First-principles data

r2SCAN+rVV10 gives the reaction 1/2 Br2(g) → Br(surface) on initially bare Pt(111), after adsorbing 5.0 Br per nm² (0.80 nm² cell) (remark: this method missed its lab check; r2SCAN+rVV10's magnetism here may be an artefact) a cumulative average reaction energy up to this coverage, starting from zero of -1.63 eV and an interval-averaged reaction energy (coverage from 3.7/nm² to the current coverage) of -1.46 eV. LDA on r2SCAN geometries predicts that the coherent twin boundary on (111) in Si [Fd-3m] (under 2% compressive biaxial strain in the plane) (remark: not checked against measurements) has a fault energy per unit area of -6.5 mJ/m². r2SCAN+rVV10 predicts that a 5-atom molybdenum cluster supported on clean CoSi2(111) with Si-Co-Si trilayer termination (most stable flat-lying geometry) (remark: the flat form isn't level) has a shortest Mo-Mo internuclear distance in the cluster of 2.24 Å, a distance to the nearest surface Si atom of 2.43 Å, a total Bader charge of the cluster of 1.19 e, a sum of the Hirshfeld spin moments of the cluster atoms of 0.4 μB and a metal–support adhesion energy of the whole cluster, with the free cluster held in its adsorbed shape (positive if bound) of 18.73 eV. harmonic transition-state theory on optB88-vdW//rev-vdW-DF2 gives the reaction SiH2CH2CHCH2* → CH2CHCH2* + SiH2* on Ni-terminated δ-Ni2Si(100) (axes b < a < c) (remark: the same calculation in rev-vdW-DF2 missed its lab check on barriers) a log10(kf/s⁻¹) at 200 °C of 1.5, a log10(kf/s⁻¹) at 300 °C of 3.6, a log10(kf/s⁻¹) at 400 °C of 5.1 and a log10 of the reverse rate coefficient in s⁻¹ per surface site at 300 °C, for unit coverages of the reacting species of 6.2. binary-encounter-Bethe (BEB) theory on Hartree-Fock orbitals with an ωB97M-V threshold predicts that gaseous EtNH2 (name: ethylamine) (remark: not checked against measurements) has an electron energy at the ionization cross section maximum of 78 eV. ωB97M-V/SMD//B3LYP-D4 gives the first transition state in the aqueous cleavage of the Si-N bond of Si(NH2)2F-NHSiH3 (a cluster model of silicon nitride) by acid hydrolysis with H3O⁺ (4 further explicit waters, etchant at 1 mol/L, associative path; at this point: Si-O forms) a Wiberg bond index of the Si–N bond to the leaving group of 0.82, an IAO atomic charge at the Si centre of 1.89 e, a leaving-nitrogen IAO charge of -1.20 e and a Wiberg bond order (WBO) of the forming silicon–oxygen bond of 0.09. harmonic transition-state theory on optB88-vdW//rev-vdW-DF2 gives scission of surface-bound Co(CH2CCH2)(CO)2 into surface-bound Co(CO)2 and CH2CCH2 on Co(0001) (remark: the same calculation in rev-vdW-DF2 missed its lab check on barriers; the program warned about an electronic state) a log10 of the reverse rate coefficient in s⁻¹ per surface site at 300 °C, for unit coverages of the reacting species of 10.6. PBE0-D3(BJ)/SMD//B3LYP-D4 predicts that Si-O bond breaking by HCl in the water-solvated Si(OSiH3)2(CH3)-OSiH3 cluster model of a low-permittivity organosilicate (with 3 extra waters treated explicitly, 1 mol L⁻¹ preassembled etchant, via an associative path other than the lowest path identified) (remark: this method missed its lab check) has a Gibbs free energy barrier at 25 °C (largest rise from the reactants or any preceding minimum) of 97.1 kJ/mol. r2SCAN meta-GGA gives the 7 non-hydroxyl O atoms (those within 4 Å of the defect) at interstitial H (charge +1; as a hydroxyl; nearest metals In at 2.7 Å, In at 2.7 Å, Ga at 2.9 Å, In at 3.6 Å and Ga at 4.0 Å) in reduced-density amorphous InGaZnO4 (ρ = 5.53 g cm⁻³) (remark: not checked against measurements; a learned potential made the glass; without the cell's charged background, about 0.2 eV higher per unit of positive charge) an average initial-state O 1s core-level binding energy shift relative to the same atoms in the defect-free structure of 0.10 eV. ωB97M-V without VV10//ωB97X-D3(BJ) predicts that gaseous SbOCl3 (name: trichlorooxoantimony) (remark: not checked against measurements) has an isotropic static electronic polarizability of 12.6 Å3. DFT (PBEsol) predicts that Rh [Fm-3m] (relaxed [111] tensile loading at a fixed hydrostatic pressure of 8 GPa, with the pressurized crystal as the stress and strain reference) (remark: past the first instability in r2SCAN) has a Cauchy stress at 25% tensile strain of 49.6 GPa and a Cauchy stress at 27.5% tensile strain of 48.6 GPa. ωB97M-V/SMD//B3LYP-D4 predicts that the aqueous reaction H2O + Si(OH)3(OSiF(OSi(OH)3)2) → Si(OH)4 + Si(OH)3(OSiF(OH)(OSi(OH)3)) (1 molar in pure water, molecules treated as undissociated, explicit solvent omitted) (remark: checked against only a few measurements) has a Gibbs free energy of reaction at 25 °C of 7.4 kJ/mol and an electronic energy difference ΔEel (products minus reactants) of 39.8 kJ/mol. DFT (PBEsol) predicts that a carbon interstitial defect (C_i) in Rh1 Si1 [P2_13] (remark: not checked against measurements) has an E_f − E_f,min for C sites, Rh-rich limit bounded by zero native defect formation energy of 0.85 eV, an E_f − E_f,min for C sites, Si-rich limit bounded by zero native defect formation energy of 0.26 eV and a formation energy relative to the most stable C site, at the midpoint of the chemical potential range of 0.00 eV. r2SCAN meta-GGA gives an O atom (bonded to 2 In and 2 Zn; 3.05 Å from the defect) at an O vacancy holding two H (charge +2; as one H on metal and a hydroxyl; the missing O was bonded to 2 In and 2 Zn; nearest metals Zn at 1.8 Å, In at 2.1 Å, In at 2.4 Å, Zn at 3.0 Å and Ga at 3.4 Å) in amorphous In-Ga-Zn-O (In:Ga:Zn = 1:1:2) (remark: not checked against measurements; a learned potential made the glass; without the cell's charged background, about 0.2 eV higher per unit of positive charge; with the core hole its sign may differ) an initial-state contribution to the O 1s binding energy shift from the average over O atoms in the defect-free film of 0.18 eV and an initial-state ΔBE(O 1s) vs. the same atom without the defect of 0.11 eV. r2SCAN+rVV10 predicts that interstitial C in zinc-blende InAs [F-43m] (remark: a lower state may be missing; the spin is unsure) has a number of unpaired electrons (q = +1) of 1 and a C site-projected magnetic moment inside the PAW augmentation sphere, defect charge +1 of 0.38 μB. r2SCAN+rVV10 predicts that the reaction Ge2H6(g) → GeH3* + GeH3* (dissociative adsorption; GeH3 goes to the Si atom and GeH3 to the Sb atom) at the two atoms of one dimer (bare Si and bare Sb) on Si(001)-(2×1):H surface, apart from the reacting sites (periodic surface cell, 2.36 nm²) (remark: this method missed its lab check on barriers; a lower path may exist; other bonds change too; the surface rearranged as it relaxed) has an activation energy from the start of the reaction path of 0.54 eV, a saddle-point energy relative to the separated reactants of 0.21 eV, a reverse reaction barrier of 0.66 eV and an overall barrier height, largest energy difference between any state and a later, higher one of 0.54 eV. rev-vdW-DF2 predicts that an ordered monolayer of the alkyne C10H18 (R-C≡CH → RCC* + ½ H2, R = octyl) on bare (100)-oriented TiN surface (molecular coverage 3.2 nm⁻², 2 per periodic cell) has a number of gauche defects in the chains of 0 per cell, an average number of bonds between adsorbate and surface, Nb of 1 per molecule and an average C–Ti bond length (molecule–surface) of 2.08 Å. RPBE ΔSCF on r2SCAN+rVV10 geometries predicts that a C atom (bonded to 3 H and C) of intact adsorbed BuOH on pristine ruthenium (0001) substrate (surface coverage 0.99 nm⁻²) (remark: not checked against measurements) has a core-level C 1s binding-energy shift (relative to C bonded to 3 H and C in gaseous BuOH, after adding the adsorbate-free surface's work function) of -1.09 eV. r2SCAN+rVV10//rev-vdW-DF2 gives the reaction Ru(CH3CH(CH2)CH3)Cl(CO)3* + H* → RuCl(CO)3* + CH3CH(CH3)CH3* on Al-terminated RuAl(100) (remark: this method puts whole depositions too far uphill) a reaction energy with each species adsorbed separately of -1.08 eV. PBEsol on rescaled r2SCAN geometries predicts that a free-standing 0.81 nm diameter [111] nanowire of Ir [Fm-3m] (24 atoms per repeat) (remark: functionals differ widely on its moments) has a g(EF), electronic density of states per atom at the Fermi level of 1.80 states/(eV atom). rev-vdW-DF2 with HSE06 band edges predicts that a carbon interstitial defect (C_i) in anosovite-type Ta3N5 (using elemental reference phases for the atomic chemical potentials) (remark: a lower state may be missing; not checked against measurements) has a formation energy with the Fermi level at midgap of 1.02 eV and a q minimizing the formation energy E_f(q) at EF = Eg/2 above the VBM of 4 e. ωB97M-V//ωB97X-D3(BJ) gives dissociative electron ionization of gaseous Pd(allyl) to Pd⁺, an allyl radical and 2 electrons (remark: not checked against measurements) a 0 K thermochemical limit for the reaction of 9.74 eV. r2SCAN with HSE06 band edges predicts that a carbon atom occupying an oxygen lattice site (C_O) in rutile TiO2 (remark: a charge may not be stable; such peaks were too low in GaN) has an emission maximum assuming radiative hole capture by a center of charge -2 of 1.47 eV. HSE06 (partly with r2SCAN force constants) + T-matrix and Boltzmann transport gives a lithium interstitial defect (Li_i) in O1 Zn1 (charge state +1, free-carrier scattering neglected, defect concentration 1 × 10²⁰ cm⁻³) (remark: the same calculation in r2SCAN missed its lab check on dopants that give free carriers; the defect's scattering is probably a little low) a 300 K lattice thermal conductivity k⊥c of 41.8 W/mK and a κph(300 K) along c of 44.0 W/mK. ωB97M-V//ωB97X-D3(BJ) gives gaseous BH2(PH3)⁻ (rearranged, anion of: dihydrido(phosphine)boron) a spin multiplicity of the ground state of 1. r2SCAN+rVV10 gives Zn/Hf co-doped zinc-blende GaN (8.33% Zn and 8.33% Hf, as fractions of cation sites) (cell and ions relaxed to zero stress, single Ga40Zn4Hf4N48 SQS cell) an average volume per cation of 23.30 Å3. LAK predicts that B1 Ni4 Y1 [P6/mmm] (r2SCAN-relaxed structure) has a ρλ along the a axis at constant λ of 24.3 ×10⁻¹⁶ Ω m², a c-axis ρ₀λ figure of merit in the constant-mean-free-path approximation of 9.29 ×10⁻¹⁶ Ω m² and a resistivity-mean free path product ρλ in the constant-λ approximation (from the orientationally averaged conductivity) of 15.8 ×10⁻¹⁶ Ω m². RPBE//rev-vdW-DF2 predicts that the reaction Sc(CH3NC(CH3)NCH2)(Me-amd)2* → Sc(Me-amd)2* + CH3NC(CH3)NCH2* on Al/Sc-terminated Al3Sc(111) (Me-amd: N,N'-dimethylacetamidinate) (remark: the barrier may be too low, as DFT didn't follow the whole path) has an intrinsic activation energy of the surface step, from the adsorbed reactant of 0.47 eV. ωB97M-V//ωB97X-D3(BJ) predicts that an intermediate of the gas-phase ligand exchange TiF4 + Al(CH3)2Cl → TiClF3 + Al(CH3)2F (singlet, with both the old and the new bonds) (remark: not checked against measurements) has a relative enthalpy ΔH at 298 K (isolated reactants taken as zero) of -85.6 kJ/mol. r2SCAN meta-GGA gives O vacancy close to the Si(001)/HfO2 interface (interface 1: HfO2/top Si(001) face, depth into amorphous HfO2: 6.5 Å, site coordination: 3 Hf) (remark: one site in one model; one charge is only metastable; the same calculation in HSE06 missed its lab check) an Et − Ev (+1/0), Si of 1.14 eV. ωB97M-V//PBE0-D3(BJ) predicts that the gas-phase reaction TaCl5(PMe3) → TaCl5 + PMe3 (remark: not checked against measurements) has a bond dissociation enthalpy at 298 K of 132.8 kJ/mol, a ΔG (298 K, 1 bar) of 86 kJ/mol, a ΔG (500 K, 1 bar) of 52 kJ/mol and a ΔG (700 K, 1 bar) of 20 kJ/mol. PW6B95-D3(BJ)//ωB97X-D3(BJ) predicts that the gas-phase reaction MoH2Cp2 + Si(O)(OSiH3)2 → MoH(OSiH(OSiH3)2)Cp2 (second reactant: a molecular model of a silanone, which is an Si=O; surface modeled: silica) (remark: not checked against measurements) has a ΔHr(T = 298 K) of -207.9 kJ/mol.